compound, space group, functional, DOS(EF) [per eV per atom]
Sm5Si3C, No. 193, r2SCAN, 0.85